At the r2SCAN+rVV10 level, the reaction N-H* + ZrCl4 → N-ZrCl3* + HCl (first ligand exchange) on β-Si3N4(0001) terminated with 6.0 NH2 and 6.0 NH groups per nm² (1.50 nm² supercell) shows a zero-point correction to the transition-state energy (relative to the separated reactants) of -0.08 eV and a zero-point correction to the reaction energy (from the separated reactants to the separated products) of -0.12 eV. According to r2SCAN+rVV10, a full inhibitor layer of aniline (bound by aniline + Cl* → C6H6N* + HCl) on silicon (100) surface, 2×1 dimer reconstruction, with one chlorine atom on each dimer atom (surface cell area 1.18 nm², 3.4 molecules nm⁻²) (remark: this layer may not form) has a diameter of the widest opening once the most weakly held molecule is removed of 4.1 Å, a fraction of the surface covered by the molecules' van der Waals spheres of 0.78, a diameter of the widest opening of 2.1 Å and a mean height of the molecules' top atoms above the surface of 4.4 Å. According to LAK with a full core hole on r2SCAN geometries, an O atom (neighbours Zn at 1.98 Å (which has 4 O), In at 2.08 Å (5 O), In at 2.13 Å (4 O), Ga at 2.32 Å (4 O); 2.23 Å from the defect) at an O vacancy (charge 0; the missing O was bonded to 1 In, 2 Ga and 1 Zn; nearest metals Ga at 1.5 Å, Ga at 1.7 Å, Zn at 2.2 Å, In at 2.4 Å and Ga at 3.5 Å) in amorphous-phase InGaZnO4 (1 eV broadening applied, energy calibrant: measured ZnO peak) (remark: such values missed their lab check; a learned potential made the glass) has a peak energy of the O K-edge absorption (5th of 5 peaks) of 540.9 eV. According to DFT-r2SCAN, Ti on Hf's site next to interstitial O in HfO2 (Pca21) (in its lowest form at each charge) (remark: not checked against measurements) has a transition level above valence band (+2/0) of 0.22 eV, a pressure coefficient of the transition level's height above the valence band (+2/0) of 3 meV/GPa and a pressure coefficient of the transition level's depth below the conduction band (+2/0) of 8 meV/GPa. At the RPBE//r2SCAN+rVV10 level, the ligand transfer F* + SiCl2(CH3)2 → Cl* + SiFCl(CH3)2, which hands Cl to a top Al atom (originally bonded to 5 F) on α-AlF3(01-12), five-coordinated site (1.92 nm² supercell) (remark: not checked against measurements; the ligand ends on another atom) shows a reaction energy (from the separated reactants to the separated products) of 0.01 eV and a desorption energy of the gaseous product of -0.42 eV. At the optB88-vdW//rev-vdW-DF2 level, an adlayer of OH on Si-terminated ZrSi2(021) (axes c < a < b) (0.92 nm² cell) (remark: not checked against measurements; the surface itself rearranges; at best metastable in rev-vdW-DF2; may be far too high, as forms that rebuild the surface were set aside) shows a mean formation energy per adsorbate (17.5 per nm², against H2O(g) and H2(g)) of -1.10 eV. According to transition-state theory on rev-vdW-DF2//r2SCAN+rVV10, the reaction MoF6 → MoF5* + F* at a full inhibitor layer of bis(dimethylamino)dimethylsilane (bound by SiMe2(NMe2)2 + H* → SiC4H12N* + C2H7N; 2.1 per nm²) on a-SiO2 slab with 4.1 surface OH per nm² (lateral cell area 1.45 nm², under 10 Pa of gas) (remark: not checked against measurements; one patch of a glass that a learned potential made; the slab has a lower form; with estimated vibrations) has a log10 of the rate constant of the reaction from the adsorbed state in s⁻¹ (400 °C) of -3.6. According to B2GP-PLYP-D3(BJ)//ωB97X-D3(BJ), the gas-phase ion-pair formation e⁻ + Ge(O)Me → GeMe⁺ + O⁻ + e⁻ (remark: not checked against measurements) has a thermochemical threshold energy at 0 K of 10.21 eV. According to HSE06-D3(BJ)//r2SCAN+rVV10, the reaction Si2H6(g) → Si2H5* + H* (dissociative adsorption) at the two atoms of one dimer (bare Si and bare Si) on clean silicon (001) 2×1 surface with one gallium atom just beneath the site (2.36 nm² supercell) (remark: not checked against measurements) has an adsorption energy before reaction (negative if bound) of -0.78 eV and a reaction energy (from the separated reactants to the product) of -2.70 eV. At the r2SCAN-D4//ωB97X-D3(BJ) level, the gas-phase ion-pair formation e⁻ + Co(MeCp)2 → Co(MeCp)⁺ + MeCp⁻ + e⁻ (remark: not checked against measurements) shows a thermochemical threshold energy at 0 K of 9.05 eV. According to harmonic transition-state theory on optB88-vdW//rev-vdW-DF2, the elementary step *MoOCl3 + *AlH3 → *AlH3Cl + *MoOCl2 on the Mo(110) surface (remark: the same calculation in rev-vdW-DF2 missed its lab check on barriers; a bond is so stretched that an adsorbate may be little more than its pieces; only an estimate, as no saddle converged; further bonds break past the saddle) has a log10 of the backward rate constant in s⁻¹ (300 °C, per site at unit coverages) of 5.2. According to DD-RSH-CAM, the arsenic interstitial (As_{i}) in cubic aluminum antimonide has a distance from the As atom to its nearest neighbour, Al (charge +1) of 2.64 Å, a distance from the As atom to its nearest neighbour, Al (charge 0) of 2.40 Å and a distance from the As atom to its nearest neighbour, Al (charge -1) of 2.34 Å. At the B3LYP-D4/C-PCM level, the second transition state in the aqueous oxidation of the Si-Ge bond of Si(OSiH3)2(GeH3)-GeH3 (a cluster model of SiGe under its native oxide) by peracetic acid (3 further explicit waters, etchant at 1 mol/L, multistep oxidation; at this point: Ge-O forms, Si-Ge breaks, O-O breaks and 2 H transfers) shows a Si-Ge distance (bond to the leaving group) of 2.481 Å and a magnitude of the imaginary frequency of 419 cm-1. According to RPBE//r2SCAN+rVV10, the reaction HF(g) → F(surface) + 1/2 H2(g) on Ru(0001)-(2×2)-O (0.25 ML, hcp sites) after adsorption of 15.9 F/nm² (1.01 nm² supercell) (remark: r2SCAN+rVV10 missed its lab check; a rebuilt layer, which a real surface needn't reach) has a mean reaction energy (from zero up to this coverage) of 0.61 eV. According to r2SCAN+rVV10 on rescaled rev-vdW-DF2 geometries, outward diffusion of N at the Rh(111) surface (1.8 N atoms/nm², from its most stable site up to 2.15 Å deep to that on the surface) (remark: the slab may have a lower magnetic state) has an overall barrier (without zero-point energy) of 0.11 eV. According to RPBE-D3//r2SCAN+rVV10, BuSH adsorbed on a free monolayer of MoS2 (0.72 intact molecules per nm²) (remark: not checked against measurements) has an adsorption energy (negative if bound) of -0.54 eV. According to PBE0-D3(BJ)/SMD//B3LYP-D4, the rupture of the silicon–silicon bond in a Si(SiH3)F2-SiH3 cluster representing silicon by HO2⁻ in aqueous medium without loss of the oxygen–oxygen bond (with 3 extra explicit water molecules and 1 M etchant, via an associative route) (remark: this method missed its lab check; rough, as its top isn't a saddle) has a Gibbs energy barrier at 25 °C (largest rise from the reactants or any minimum reached first, even off the path) of 69.1 kJ/mol and a log10 of the Eyring rate per bond in s⁻¹ (25 °C, 1 mol/L of etchant) of 0.7. According to transition-state theory with Eckart tunneling on PBE0-D3(BJ)//ωB97X-D3(BJ), the gas-phase ligand exchange Rh(C2H4)2(acac) + Al(CH3)3 → Rh(C2H4)2(CH3) + Al(acac)(CH3)2 (acac: acetylacetonate) (remark: not checked against measurements; one step's saddle wasn't found in DFT; a far lower saddle may exist; overstated, as the saddle lies below the reactants) has a log10 of the rate constant in cm³ molecule⁻¹ s⁻¹ (100 °C, high-pressure limit) of -9.5, a log10 of the rate constant in cm³ molecule⁻¹ s⁻¹ (200 °C, high-pressure limit) of -9.6, a log10 of the rate constant in cm³ molecule⁻¹ s⁻¹ (300 °C, high-pressure limit) of -10.2 and a log10 of the rate constant in cm³ molecule⁻¹ s⁻¹ (400 °C, high-pressure limit) of -10.9. According to HSE06-D3//r2SCAN+rVV10, SiCl4 on clean InP(110) (coverage 0.68 per nm², reacted: split into SiCl3 (on P) and Cl (on In), 1 Si-Cl bond opened) (remark: the same calculation in r2SCAN+rVV10 missed its lab check; other products may be lower) has a reactive adsorption energy from the gas (negative if exothermic) of -1.80 eV. At the transition-state theory on RPBE//r2SCAN+rVV10 level, the reaction H* + H* → H2(g) (recombinative desorption) at neighbouring atoms of two dimers in one row (Si-H and Sn-H) on otherwise clean Si(001)-2×1 (2.36 nm² cell) (remark: r2SCAN+rVV10 missed its lab check on barriers; a state with two lone dangling bonds may have a lower, spin-polarized form) shows a log10 of the rate constant of crossing the barrier in s⁻¹ (400 °C) of 4.8, a log10 of the rate constant of crossing the barrier in s⁻¹ (600 °C) of 6.8, a log10 of the rate constant of crossing the barrier in s⁻¹ (800 °C) of 8.0 and a log10 of the rate constant of crossing the barrier in s⁻¹ (1000 °C) of 8.8. At the DFT-r2SCAN level, an In atom (bonded to 6 O at 2.15 to 2.25 Å) in amorphous In-Ga-Zn oxide (In:Ga:Zn = 4:2:3) (defect-free, quenched sample 3) (remark: such values missed their lab check, which had only other elements; a learned potential made the glass; the sign means little, as η is near 1) shows a quadrupole coupling C_Q of ¹¹⁵In of -85 MHz and a field-gradient asymmetry η of 0.98. According to harmonic transition-state theory on rev-vdW-DF2, the surface step SiCl(ads) → Cl(ads) + Si(ads) on CoSi2(111) with Si termination (remark: this method missed its lab check on barriers) has a log10 of the forward rate constant in s⁻¹ (200 °C) of 6.3, a log10 of the forward rate constant in s⁻¹ (300 °C) of 7.5, a log10 of the forward rate constant in s⁻¹ (400 °C) of 8.3 and a log10 of the backward rate constant in s⁻¹ (300 °C, per site at unit coverages) of 9.4. According to ωB97M-V/SMD//B3LYP-D4, wet-chemical Si-Si bond oxidation by aqueous peracetic acid in a Si(OH)2F-SiH3 cluster representing silicon (multistep oxidation in 1 M etchant with 3 extra explicit solvent waters) (remark: this method missed its lab check) has a Gibbs energy of the reactant complex relative to the separated reactants (25 °C) of 14.3 kJ/mol, a Gibbs energy of the first transition state relative to the separated reactants (Si-O forms and 2 H transfers, 25 °C) of 51.2 kJ/mol, a Gibbs energy of the intermediate relative to the separated reactants (adduct, 25 °C) of 47.9 kJ/mol, a Gibbs energy of the second transition state relative to the separated reactants (Si-O forms, Si-Si breaks, O-O breaks and H transfer, 25 °C) of 64.8 kJ/mol and a Gibbs energy of the product complex relative to the separated reactants (25 °C) of -539.4 kJ/mol. According to DFT-r2SCAN, self-trapped holes (a peroxide at charge +2) in amorphous In-Ga-Zn oxide (In:Ga:Zn = 1:4:1) (on atoms within a few Å of an O site at the top of the valence band, originally bonded to Ga at 1.90 Å, Zn at 1.91 Å, Zn at 1.98 Å) (remark: a learned potential made the glass; not checked against measurements, and a related check on crystals missed; one site in one model; includes a lasting rearrangement of the glass; the holes would rather be in the valence band) has a transition level below conduction band (+2/0) of 2.18 eV and a transition level above valence band (+2/0) of -0.21 eV. According to DFT-PBEsol, P segregated at the fcc Ir Σ5 (210)[001] symmetric tilt GB (solute coverage 1.21 atoms/nm²) (remark: the same calculation in r2SCAN missed its lab check) has a segregation energy from its most stable site in bulk Ir (negative if bound) (most stable site) of -2.13 eV. At the harmonic transition-state theory on r2SCAN+rVV10//rev-vdW-DF2 level, the elementary step CH3CH(CH2)NCHCHNCH(CH3)CH3* → CH3CH(CH3)NCHCHNC(CH2)CH3* + H* on the Ni-terminated (100) surface of δ-Ni2Si (axes b < a < c) (remark: the same calculation in rev-vdW-DF2 missed its lab check on barriers) shows a log10 of the forward rate constant in s⁻¹ (200 °C) of 7.9, a log10 of the forward rate constant in s⁻¹ (300 °C) of 8.7, a log10 of the forward rate constant in s⁻¹ (400 °C) of 9.3 and a log10 of the backward rate constant in s⁻¹ (300 °C, per site at unit coverages) of 4.0. At the B2GP-PLYP-D3(BJ)//ωB97X-D3(BJ) level, the gas-phase dissociative ionization e⁻ + SiCl2(NMe3) → SiCl(NMe3)⁺ + Cl + 2 e⁻ (remark: not checked against measurements) shows a thermochemical threshold energy at 0 K of 10.17 eV. At the ωB97M-V/SMD//B3LYP-D4 with no outer waters level, the aqueous conversion of [Zr(NO3)(OH)(H2O)5]²⁺ (dodecahedral, singlet, ligand bound by 2 O) to [Zr(NO3)(OH)(H2O)4]²⁺ (pentagonal bipyramidal, singlet, ligand bound by 2 O) (balanced by liquid water; ligand, in any protonation state: nitrate) (remark: not checked against measurements) shows a standard Gibbs energy change at 25 °C of 1.4 kJ/mol. According to DFT-r2SCAN, MoAl4 (Cm) (r2SCAN structure, axes c < a < b) has a product ρλ of resistivity and mean free path (constant mean free path, from the conductivity's mean over directions) of 35.8 ×10⁻¹⁶ Ω m². According to DFT-r2SCAN, the SnS-type SnTe monolayer (at +2% biaxial strain, in a form with the cell's two metals shifted opposite ways, on the polar form's lattice) (remark: not checked against measurements) has an energy relative to the polar form of 70.17 meV per 4-atom cell. According to DD-PBE0, an O vacancy in amorphous Ga-Zn oxide (Ga:Zn = 1:5) (Fermi level at the conduction band minimum, against ½O2) (remark: a learned potential made the glass; not checked against measurements) has a standard deviation over sites of the formation energy (charge +2) of 0.74 eV and a standard deviation over sites of the formation energy (charge 0) of 0.31 eV. According to detailed balance with unit sticking on optB88-vdW//rev-vdW-DF2, TiCl4(ads) on TiN(100) with N/Ti termination (remark: the same calculation in rev-vdW-DF2 missed its lab check on binding energies) has a log10 of the desorption rate constant in s⁻¹ (200 °C) of -23.6, a log10 of the desorption rate constant in s⁻¹ (300 °C) of -16.4 and a log10 of the desorption rate constant in s⁻¹ (400 °C) of -11.3.